DFT results

Within r2SCAN+rVV10, La₄HgTe₃ in #221 is found to have a calculated density of 7.03 g/cc, an energy above the lowest-energy combination of other phases of 2 meV per atom, a cohesive energy E_c of 4.65 eV atom⁻¹ and an electronic DOS g(E_F) of 0.65 per eV per atom.
Within r2SCAN, Sc(TeO₃)F in #52 is found to have a calculated density of 4.48 g/cc, an energy above the lowest-energy combination of other phases of -18 meV per atom and a cohesive energy E_c of 5.21 eV atom⁻¹.
Ce₂PSe in #141 was studied in r2SCAN, where its calculated density equals 6.01 g/cc, its energy above the lowest-energy combination of other phases equals 13 meV per atom, its cohesive energy E_c equals 5.48 eV atom⁻¹ and its electronic DOS g(E_F) equals 0.52 per eV per atom.
BiRuO5 in P1 was studied in r2SCAN+rVV10, where its calculated density equals 5.86 g/cc, its energy above the lowest-energy combination of other phases equals 159 meV per atom and its cohesive energy E_c equals 4.25 eV atom⁻¹.
monoclinic Na₃ScF₆ was studied in r2SCAN, where its calculated density equals 2.96 g/cc, its energy above the lowest-energy combination of other phases equals -19 meV per atom and its cohesive energy E_c equals 4.77 eV atom⁻¹. When Na3ScF6 (P21/c) is measured, the density is 2.87 g/cm³ (β, X-ray density, X-ray diffraction).
BaZn₂O₃ in #71 was studied in r2SCAN+rVV10, where its calculated density equals 6.67 g/cc, its energy above the lowest-energy combination of other phases equals 8 meV per atom and its cohesive energy E_c equals 4.45 eV atom⁻¹.
Nd₃Mg₄Ge in #140 was studied in r2SCAN, where its calculated density equals 4.55 g/cc, its energy above the lowest-energy combination of other phases equals 185 meV per atom and its electronic DOS g(E_F) equals 0.98 per eV per atom.
HgCd₂S₃ in #44 was studied in r2SCAN, where its calculated density equals 5.65 g/cc, its energy above the lowest-energy combination of other phases equals 15 meV per atom and its cohesive energy E_c equals 2.50 eV atom⁻¹.
Within r2SCAN+rVV10, ordered CuGaSe₁.₅S₀.₅ in #5 is found to have a calculated density of 5.37 g/cc, an energy above the lowest-energy combination of other phases of 4 meV per atom and a cohesive energy E_c of 3.78 eV atom⁻¹.
Within r2SCAN, BaPt₂SnBi in #11 is found to have a calculated density of 11.22 g/cc, an energy above the lowest-energy combination of other phases of -11 meV per atom, a cohesive energy E_c of 4.58 eV atom⁻¹ and an electronic DOS g(E_F) of 0.42 per eV per atom.
Within r2SCAN, Ca₂GeO₄ in #62 is found to have a calculated density of 3.56 g/cc, an energy above the lowest-energy combination of other phases of -34 meV per atom and a cohesive energy E_c of 5.55 eV atom⁻¹. In experiments on Ca2GeO4 (Pnma), the density is 3.53 g/cm³ (γ, olivine type).
Zr₄AsTe₅ in #166 was studied in r2SCAN, where its calculated density equals 6.31 g/cc, its energy above the lowest-energy combination of other phases equals 84 meV per atom, its cohesive energy E_c equals 4.75 eV atom⁻¹ and its electronic DOS g(E_F) equals 0.45 per eV per atom.
pyrite-type CdSe₂ was studied in r2SCAN+rVV10, where its calculated density equals 6.14 g/cc, its energy above the lowest-energy combination of other phases equals 18 meV per atom and its cohesive energy E_c equals 2.71 eV atom⁻¹.
Within r2SCAN+U, Li₄V₇O₁₂ in #4 is found to have a calculated density of 4.49 g/cc and an energy above the lowest-energy combination of other phases of 29 meV per atom.
Sc₄Ge₃ in #220 was studied in r2SCAN, where its calculated density equals 4.69 g/cc, its energy above the lowest-energy combination of other phases equals -3 meV per atom, its cohesive energy E_c equals 4.89 eV atom⁻¹ and its electronic DOS g(E_F) equals 0.11 per eV per atom.
YRuGa₃ in #221 was studied in r2SCAN, where its calculated density equals 7.63 g/cc, its energy above the lowest-energy combination of other phases equals 12 meV per atom, its cohesive energy E_c equals 4.42 eV atom⁻¹ and its electronic DOS g(E_F) equals 0.33 per eV per atom.
Within r2SCAN, Cu₆InO₈ in #225 is found to have a calculated density of 5.42 g/cc, an energy above the lowest-energy combination of other phases of 15 meV per atom, a cohesive energy E_c of 4.15 eV atom⁻¹ and an electronic DOS g(E_F) of 0.15 per eV per atom.
Within r2SCAN, Mg₂Cu₃Si in #194 is found to have a calculated density of 5.31 g/cc, an energy above the lowest-energy combination of other phases of -75 meV per atom, a cohesive energy E_c of 3.54 eV atom⁻¹ and an electronic DOS g(E_F) of 0.20 per eV per atom.
Tl₂TcCl₆ in #225 was studied in r2SCAN, where its calculated density equals 4.96 g/cc, its energy above the lowest-energy combination of other phases equals -118 meV per atom and its cohesive energy E_c equals 3.21 eV atom⁻¹.
Sr₇Bi₂₃O₄₀ in #12 was studied in r2SCAN+rVV10, where its calculated density equals 7.82 g/cc, its energy above the lowest-energy combination of other phases equals 82 meV per atom, its cohesive energy E_c equals 4.29 eV atom⁻¹ and its electronic DOS g(E_F) equals 0.12 per eV per atom.
ordered CdSe₀.₈S₀.₂ in #160 was studied in r2SCAN+rVV10, where its calculated density equals 5.46 g/cc, its energy above the lowest-energy combination of other phases equals 5 meV per atom and its cohesive energy E_c equals 2.79 eV atom⁻¹.
Pd₃Cu₁₃ in #123 was studied in r2SCAN, where its calculated density equals 9.78 g/cc, its energy above the lowest-energy combination of other phases equals 1 meV per atom, its cohesive energy E_c equals 4.01 eV atom⁻¹ and its electronic DOS g(E_F) equals 0.33 per eV per atom.
Fe₂O(BO₃) warwickite in #14 was studied in r2SCAN+U, where its calculated density equals 4.44 g/cc and its energy above the lowest-energy combination of other phases equals 25 meV per atom.
Zr₃TlO in #63 was studied in r2SCAN, where its calculated density equals 8.86 g/cc, its energy above the lowest-energy combination of other phases equals 43 meV per atom, its cohesive energy E_c equals 5.63 eV atom⁻¹ and its electronic DOS g(E_F) equals 0.53 per eV per atom.
LiScVO₄ in #74 was studied in r2SCAN, where its calculated density equals 3.61 g/cc, its energy above the lowest-energy combination of other phases equals 78 meV per atom and its cohesive energy E_c equals 6.06 eV atom⁻¹.
Within r2SCAN, Zr₄Cd₂O in #12 is found to have a calculated density of 7.40 g/cc, an energy above the lowest-energy combination of other phases of 53 meV per atom, a cohesive energy E_c of 4.84 eV atom⁻¹ and an electronic DOS g(E_F) of 0.79 per eV per atom.
Within r2SCAN+rVV10, ZnAl₂Si in #123 is found to have a calculated density of 4.05 g/cc, an energy above the lowest-energy combination of other phases of 192 meV per atom, a cohesive energy E_c of 3.31 eV atom⁻¹ and an electronic DOS g(E_F) of 0.33 per eV per atom.
Within r2SCAN, Ag₂ZnSiTeS₃ in #8 is found to have a calculated density of 4.87 g/cc, an energy above the lowest-energy combination of other phases of 104 meV per atom and a cohesive energy E_c of 3.34 eV atom⁻¹.
Within r2SCAN, HfCoBe in #62 is found to have a calculated density of 10.51 g/cc, an energy above the lowest-energy combination of other phases of 71 meV per atom, a cohesive energy E_c of 5.24 eV atom⁻¹ and an electronic DOS g(E_F) of 0.72 per eV per atom.
Within r2SCAN+rVV10, perovskite SrHfS₃ in #62 is found to have a calculated density of 5.23 g/cc, an energy above the lowest-energy combination of other phases of 12 meV per atom and a cohesive energy E_c of 5.68 eV atom⁻¹.
Within r2SCAN, MgCd₂O₃ in #36 is found to have a calculated density of 5.66 g/cc, an energy above the lowest-energy combination of other phases of 85 meV per atom and a cohesive energy E_c of 3.80 eV atom⁻¹.
huntite-type YGa3(BO3)4 in R32 was studied in r2SCAN, where its calculated density equals 4.62 g/cc, its energy above the lowest-energy combination of other phases equals 5 meV per atom and its cohesive energy E_c equals 6.17 eV atom⁻¹.